Calculated properties

SrCu2F8 (I422) by r²SCAN => electron mass (in the ab plane) 12 m_e, electron mass (along c) 3.9 m_e
Nb2NiAu (P4/mmm) by r²SCAN => states at the Fermi level per eV per atom of its element (Nb 4d) 0.77, states at the Fermi level per eV per atom of its element (Ni 3d) 0.70, states at the Fermi level per eV per atom of its element (Au 5d) 0.16
LaIr4Se8 (R-3m) by r²SCAN => field gradient Vzz (La) 2.04 ×10²¹ V/m², field gradient's asymmetry (La) 0.00, quadrupole coupling size (La) 10.2 MHz, highest NQR line (La) 2.18 MHz
Cs2NiH6 (Fm-3m) by r²SCAN => elastic constant (C11) 22.1 GPa, elastic constant (C12) 10.5 GPa, elastic constant (C44) 5.9 GPa
Y6Sn2BiSe3 (C2/m) by r2SCAN+rVV10 => plasma frequency 3.06 eV, rms Fermi velocity 6.52 ×10⁵ m/s, resistivity times mean free path 35.1 ×10⁻¹⁶ Ω m², lowest plasma frequency 2.91 eV, highest plasma frequency 3.16 eV, resistivity times mean free path along best axis 32.0 ×10⁻¹⁶ Ω m²
V4Rh5Pt4 (I4/m) by r²SCAN => elastic constant (C11) 357 GPa, elastic constant (C12) 190 GPa, elastic constant (C13) 205 GPa, elastic constant (C33) 360 GPa, elastic constant (C44) 157 GPa, elastic constant (C66) 137 GPa
HfNiGe (F-43m) by r²SCAN => energy above hull 0.0 meV/atom, cohesive energy 5.77 eV/atom, density 10.45 g/cm³, formation energy with spin-orbit coupling -0.801 eV/atom
YAg2Ga (P63/mmc) by r²SCAN => mean Bader charge (Y) 1.74 e, mean Bader charge (Ag) -0.80 e, mean Bader charge (Ga) -0.14 e
ZnGaSnSb3 (Imm2) by r2SCAN+rVV10 => interband ε2 (3 eV) 21, interband ε2 (5 eV) 9.5
La3RhAuO (P21/m) by r²SCAN => mean Bader charge (La) 1.52 e, mean Bader charge (Rh) -1.73 e, mean Bader charge (Au) -1.46 e, mean Bader charge (O) -1.36 e
C3H10N9NaO5 (Pc) by r2SCAN+rVV10 => mean Bader basin volume (Na) 8.4 Å³, mean Bader basin volume (C) 6.7 Å³, mean Bader basin volume (O) 18.2 Å³, mean Bader basin volume (N) 12.9 Å³, mean Bader basin volume (H) 1.8 Å³
Ag5Zn (Cm) by r²SCAN => mean interband ε2 from 800 to 2500 nm 32
Mg2Pt2Ga3 (C2/m) by r²SCAN => computed band gap 0.0 eV
Rb4Pa3UO12 (Im-3m) by r²SCAN => nearest neighbours (U–O) 2.17 Å, nearest neighbours (Pa–O) 2.18 Å, nearest neighbours (Rb–O) 3.09 Å
LaTmS3 (P21/m) by r²SCAN => formation energy -2.5 eV per atom
Zr3Ta3N (Fd-3m) by r²SCAN => mean Bader charge (Zr) 1.27 e, mean Bader charge (Ta) -0.64 e, mean Bader charge (N) -1.89 e